Calculated properties

According to DFT (r2SCAN), MgPt4Zn2Ge in P4/mmm has an electrons per atom (filled shells, Ge 4p) of 3.1 and a band centre from the Fermi level (filled shells, Ge 4p) of -5.42 eV.
At the r2SCAN+rVV10 level, orthorhombic TaLiFr₂Te₄ in Fddd shows a mean Bader charge (Fr) of 0.80 e, a mean Bader charge (Li) of 0.87 e, a mean Bader charge (Ta) of 1.43 e and a mean Bader charge (Te) of -0.97 e.
At the DFT (r2SCAN) level, orthorhombic SnCo₂Ti₂ in Cmmm shows a field gradient Vzz (Ti) of 3.53 ×10²¹ V/m², a field gradient's asymmetry (Ti) of 0.98, a quadrupole coupling size (Ti) of 21.1 MHz, a highest NQR line (Ti) of 4.05 MHz, a field gradient Vzz (Co) of 6.90 ×10²¹ V/m² and a field gradient's asymmetry (Co) of 0.14.
According to r2SCAN+rVV10, monoclinic Sn₃YSe₆ in P2₁/m has a field gradient Vzz (Y) of 1.32 ×10²¹ V/m² and a field gradient's asymmetry (Y) of 0.08.
According to DFT (r2SCAN), V3MoRh2 in Cmmm has a resistivity times mean free path along worst axis of 13.3 ×10⁻¹⁶ Ω m² and a spin polarisation of current of 2 %.
According to DFT (r2SCAN), recoil-free γ-ray resonance absorption by osmium-189 in tetragonal Al₃Os₂ in I4/mmm has an isomer shift against a source of ¹⁸⁹Ir (Os) of 0.48 mm/s.
According to r2SCAN+rVV10, monoclinic CdKI₂Br in P2₁/m has a mean Bader basin volume (K) of 22.2 Å³, a mean Bader basin volume (Cd) of 18.7 Å³, a mean Bader basin volume (I) of 48.0 Å³ and a mean Bader basin volume (Br) of 41.8 Å³.
At the DFT (r2SCAN) level, tetragonal AuCo₂Sc₅ in I4/mcm (remark: metallic, and in good metals electrons carry most of the heat) shows a bulk over shear modulus of 6.09, a longitudinal sound speed of 4.17 km/s, a transverse sound speed of 1.53 km/s, a mean sound speed of 1.74 km/s, a Debye temperature of 194 K and a minimum lattice thermal conductivity of 0.57 W/(m K).
According to r2SCAN+rVV10, triclinic C₂₂H₃₀CdCl₂N₁₀O₆S₂ in P1̄ has a nearest neighbours (N–H) of 1.02 Å, a nearest neighbours (C–H) of 1.08 Å, a nearest neighbours (O–N) of 1.23 Å, a nearest neighbours (C–O) of 1.24 Å, a nearest neighbours (C–N) of 1.29 Å and a nearest neighbours (C–C) of 1.38 Å.
At the DFT (r2SCAN) level, tetragonal Pd₅GeAs in P4/mmm shows an electrons per atom (filled shells, As 4s) of 1.6, a band centre from the Fermi level (filled shells, As 4s) of -12.68 eV, an electrons per atom (filled shells, As 4p) of 3.5 and a band centre from the Fermi level (filled shells, As 4p) of -5.17 eV.
According to r2SCAN shifted to the HSE06 gap, triclinic CaPaP₂O₈ in P1̄ has a refractive index at 589 nm (at 17° from c) of 1.77, a refractive index at 589 nm (at 19° from b) of 1.78 and a refractive index at 589 nm (at 6° from a) of 1.80.
At the DFT (r2SCAN) level, hexagonal In₃AgPdNiGd₃ in P6̄ shows a net moment of 2.5 μB per atom.